First-principles data

Compound & Symmetry & Case & observed & Method & Result \\
\hline
TlBa$_2$Hf$_2$TaO$_9$ & P$\bar{3}$m1, no. 164 & - & - & DFT (r2SCAN) & average volume per atom 14.2 A^3/atom \\
MnFe$_5$ & P6/mmm, no. 191 & double counting: fixed, bands: r2scan, kelvin: 600 & - & r²SCAN+DMFT at 600 K with a fixed double counting & minimum of the magnetic-ion character at the VBM and at the CBM (DMFT, 0 if gapless or if the gap is set by a wide band) 0.00 %; mean persistent Mn moment (DMFT) 3.89 μB \\
Pd$_2$SnRuTe$_6$ & P2/m, no. 10 & - & - & r²SCAN+rVV10 & formation enthalpy -0.34 eV per atom \\
AlNbMoO$_7$ & P1, no. 1 & - & - & r²SCAN+rVV10 & net magnetic moment μ 0.00 μB per atom \\
IrZn$_4$C$_3$ & P$\bar{1}$, no. 2 & - & - & DFT (r2SCAN) & formation enthalpy -0.09 eV per atom \\
FeSc2TaS6 & P63/mcm & - & - & r²SCAN+rVV10 & net magnetic moment μ 0.00 μB per atom \\
YHfNi2Si2 & P-6m2 & - & - & DFT (r2SCAN) & formation enthalpy -0.87 eV per atom \\
SrNi$_2$(PO$_4$)$_2$ & R$\bar{3}$, no. 148 & - & - & r²SCAN+U & highest magnetic moment on any atom 1.72 μB; saturation magnetization 0.00 T; energy change from FM to the most stable non-FM ordering -6 meV per magnetic atom \\
GaTiN$_2$ & P3m1, no. 156 & - & - & DFT (r2SCAN) & formation enthalpy -1.23 eV per atom \\
CuSiO$_3$ & Pbcn, no. 60 & - & - & r²SCAN+U & formation enthalpy -2.15 eV per atom \\
ZrTi$_2$Nb & Fm$\bar{3}$m, no. 225 & - & - & DFT (r2SCAN) & average volume per atom 19.2 A^3/atom \\
Ti$_2$Fe$_3$Al & Cmcm, no. 63 & - & - & DFT (r2SCAN) & K$_0$ 134 GPa \\
LaTh$_3$Cr$_8$Si$_8$ & P4/mmm, no. 123 & double counting: fixed, bands: r2scan, kelvin: 600 & - & r²SCAN+DMFT at 600 K with a fixed double counting, paramagnetic & band gap of the paramagnetic state from DMFT 0.0 eV; long-time local moment from DMFT 2.40 μB; instantaneous on-site magnetic moment m$_{inst}$ (DMFT) 3 μB \\
MgVCrCuZnSn & C2/m, no. 12 & - & - & DFT (r2SCAN) & density 6.45 g/cc; energy above the convex hull of competing phases 71 meV/atom; cohesion energy 3.17 eV per atom; DOS(E$_F$) 0.24 per eV per atom \\
NiCoScF$_7$ & P2$_1$/c, no. 14 & - & - & r²SCAN+U & average volume per atom 12.2 A^3/atom \\
Al$_2$O$_3$(1 0 $\bar{1}$) slab & P2/m, no. 10 & - & Al2O3 (phase not stated): mean surface energy 0.905 J/m² (face) & DFT (r2SCAN) & surface energy per unit area 0.96 J/m2 \\
Na$_2$MgPb & P4/nmm, no. 129 & - & - & DFT (r2SCAN) & density 4.55 g/cc; energy above the convex hull of competing phases 18 meV/atom; cohesion energy 1.91 eV per atom; DOS(E$_F$) 0.03 per eV per atom \\
TaMo$_4$C & P4/nmm, no. 129 & - & - & DFT (r2SCAN) & formation enthalpy -0.24 eV per atom \\
V$_3$O$_4$ & I4$_1$md, no. 109 & - & - & r²SCAN+U & highest magnetic moment on any atom 1.81 μB; saturation magnetization 0.00 T; energy change from FM to the most stable non-FM ordering -68.4 meV per magnetic atom \\
Gd2TaO5 & P-1 & - & - & DFT (r2SCAN) & calculated bandgap 0.87 eV \\
Lu3ZnN & Pm-3m & - & - & DFT (r2SCAN) & average volume per atom 19.6 A^3/atom \\
MgMnCo$_3$Ge(20$\bar{2}$1) slab & P6$_3$mc, no. 186 & - & - & r²SCAN+rVV10 & surface energy per unit area 2.11 J/m2 \\
MnTiTe2 & R-3m & - & - & r²SCAN+rVV10 & average volume per atom 24.3 A^3/atom \\
WRh & Pmma & (001) surface & - & DFT (r2SCAN) & WF 4.89 eV \\